## CuAl7 in #47
PBEsol results
V/N: 15 Å³ per atom

## Sn2Si3C3 in #6
HSE06 results
V/N: 15 Å³ per atom

## ordered Cd0.75Zn0.25S0.75Te0.25 in #156, -1.5% biaxial strain in the (0001) plane
Stillinger-Weber (force field) results
wavenumber of the lowest-lying optical phonon at the Brillouin zone centre (negative if imaginary): 47.24 cm-1

## CoPd3 in #221
r2SCAN results
near-Fermi-level density of states (DOS, window half-width ≈ 0.4 eV): 1.074 states/eV per atom
spin polarization around the Fermi energy: -54.62 %
Γ-point frequency of the computational cell's topmost phonon branch: 258.7 cm-1
highest spin magnetic moment among all atomic sites: 2.278 Bohr magnetons
lab value: CoPd3 (phase not stated): ordered moment = 2 μB (for Co, neutron diffraction)

## Ba3Sr3P3ICl2 in #8, -3.6% biaxial strain in the (001) plane
PET-OMat-S (machine-learned potential) results
V/N: 34 Å³ per atom

## In6AlSb7 in R3m
B3LYP+SOC results
computed band gap E_g: 0.3 eV

## NbZrTa2Si2 in #107
r2SCAN+SOC results
E_form: -0.6 eV per atom

## HfVSn in #139
PBEsol results
V/N: 19 Å³ per atom

## CsScGeBr3Cl3 in P1
PBEsol results
computed minimum direct energy gap: 2.898 eV

## BaZn4La in #216
HSE12 results
computed band gap E_g: 0.0 eV

## ZnPbHg2SeTe3 in #25
HSE06 results
V/N: 34 Å³ per atom

## MgHfPt4Zn2 in #123, on the lattice of MgHfRh4Zn2
r2SCAN results
mean nearest-neighbor separation: 2.648 Å
average distance from the Pt site to its 8 nearest neighbors: 2.661 Å